{"compound": "W2C", "space_group": "No. 162", "system": "substitutional zirconium impurity at the tungsten site, chemical potentials bounded by the elemental phases or spontaneous vacancy formation, competing compounds not considered", "method": "PBEsol on r2SCAN geometries", "remark": "not checked against measurements", "Zr impurity formation energy in the W-rich limit, referenced to bulk Zr [eV]": -1.24, "Zr impurity formation energy in the C-rich limit, referenced to bulk Zr [eV]": -1.34}
{"compound": "amorphous Al2O3 on amorphous InGaZnO4", "system": "O atom (bonded to 3 Al at 1.77 to 1.98 Å; 2.1 Å from the defect's centre; 4.7 Å into the amorphous Al2O3 from the interface) at an O vacancy (charge +2; 4.3 Å into the amorphous Al2O3 from the interface) in a stack", "method": "HSE06", "remark": "one small model of the interface; includes a wider rearrangement of the stack", "ground-state O partial charge from intrinsic atomic orbitals [e]": -0.89}
{"compound": "Si0.5Ge0.5(100) bearing OH at the Si end and H at the Ge end of each dimer, zigzagging along the dimer row", "system": "band of the Ge-H stretch of GeH bonded to three Si (one mode per cell) at the reacting site before the step O-H* + HfCl4 → O-HfCl3* + HCl, cell area 1.2 nm²", "method": "r2SCAN+rVV10", "remark": "one random arrangement of the alloy", "mean length of the bonds involved in the stretch [Å]": 1.544, "Cartesian force constant of the bonded pair projected onto the bond axis [eV/Å²]": 14.6}
{"compound": "reduced-density amorphous InGaZnO4 (ρ = 5.24 g cm⁻³)", "system": "Zn atom (bonded to 4 O; 3.02 Å from the defect) at an O vacancy with one H 2.1 Å away (charge -1; as H on metal; the missing O was bonded to 2 Ga and 1 Zn; the metals nearest to the vacant site are Ga at 1.4 Å, Ga at 1.4 Å, Zn at 1.9 Å, Ga at 3.8 Å and In at 3.8 Å)", "method": "LAK on r2SCAN geometries", "remark": "such values missed their lab check; a learned potential made the glass; metals trap two of the electrons, and in HSE06 such forms are almost never as stable as charge +1; the sign means little, as η is near 1", "nuclear quadrupole coupling constant C_Q of ⁶⁷Zn [MHz]": 24.3}
{"compound": "TaN", "space_group": "No. 187", "system": "solute Hf atoms, chemical potentials bounded by the elemental phases or spontaneous vacancy formation, competing compounds not considered", "method": "r2SCAN", "remark": "this method missed its lab check", "Q (V_Ta mechanism, equilibrium, Ta-rich, from the most stable site) [eV]": 7.24, "activation energy for Ta-vacancy-mediated diffusion at equilibrium under N-rich conditions, referenced to the most stable site [eV]": 4.58}
{"compound": "zinc-blende GaAs", "space_group": "F-43m", "system": "As on Ga's site next to Zn on Ga's site, charge -1, atom: As with 4 As at 2.53 to 2.61 Å, part of the defect", "method": "r2SCAN ΔSCF", "remark": "such values missed their lab check; one k-point can split like atoms by about 0.3 eV", "initial-state term of ΔE_B(As 3d) (defective minus perfect crystal) [eV]": 0.64}
{"compound": "wurtzite AlN", "system": "defect pair of a substitutional calcium impurity at the aluminum site and a substitutional hafnium impurity at the aluminum site, charge -1, spin 1/2, about C1 symmetry, nucleus: N with 4 Al at 1.87 to 1.90 Å, 3.59 Å from the atom with the most spin", "method": "r2SCAN on HSE06 geometries", "remark": "in a test radical the isotropic part was over 25% off the all-electron value", "isotropic hyperfine parameter A_iso of ¹⁴N [MHz]": 22.6, "dipolar hyperfine coupling T of ¹⁴N (A∥ = A_iso + 2T) [MHz]": 1.58}
{"compound": "oxygen vacancy (V_O) in the vicinity of the Si4O5N2/Si(001) interface", "system": "4.7 Å into the amorphous Si4O5N2 from interface 1, total charge 0, reaction: among the atoms of Si-Si + HF, a step that breaks F-H and forms Si-H and Si-F", "method": "RPBE", "remark": "one path at one site in one model; a more direct path may be much lower; may include a change elsewhere in the stack; no saddle lies above both ends; not checked against measurements", "ΔE_TS vs. neutral site + HF(g) [eV]": 0.82}
{"compound": "m-ZrO2(-111), clean surface", "system": "reaction Zr* + 2 B(CH3)3(g) → [2 B in Zr's place, with 2 CH3 adsorbed]* + Zr(CH3)4(g) at a top Zr atom (originally bonded to 6 O), 1.33 nm² surface cell", "method": "ωB97M-V//r2SCAN+rVV10", "remark": "not checked against measurements", "reaction energy of the conversion [eV]": 3.48}
{"compound": "a-InGaZnO (In:Ga:Zn = 2:1:3)", "system": "Zn atom (bonded to 4 O at 1.90 to 2.03 Å), defect-free, melt-quenched sample 5", "method": "r2SCAN with semicore states", "remark": "such values missed their lab check; a learned potential made the glass", "nuclear quadrupole coupling constant C_Q of ⁶⁷Zn [MHz]": 13.3}
{"compound": "one HF molecule on free-standing monolayer 1H-MoS2 with a vacancy of one Mo and three of its S neighbours (cut from the upper face)", "system": "bond-broken, chemisorbed state", "method": "r2SCAN+rVV10", "remark": "the defect has reconstructed, with an atom moved to another site; one such state, which may not be the lowest", "height of its centre of mass above the sheet's mid-plane [Å]": -1.50, "lateral center-of-mass offset from the defect center [Å]": 1.97, "Bader charge of the molecule's atoms together [e]": -0.61, "d_min(H_mol–S_sheet) [Å]": 1.37, "d_min(F_mol–Mo_sheet) [Å]": 2.13, "F-H distance between the molecule's formerly bonded atoms [Å]": 2.398}
{"compound": "gas-phase reaction MoH2Cp2 + Si(OH)(CH3)(OSiH3)2 → MoH(OSi(CH3)(OSiH3)2)Cp2 + H2", "system": "second reactant: a molecular model of a silanol beside a methyl; surface modeled: a low-k organosilicate", "method": "PW6B95-D3(BJ)//ωB97X-D3(BJ)", "remark": "not checked against measurements", "enthalpy change of the reaction at 298 K [kJ/mol]": -17.3}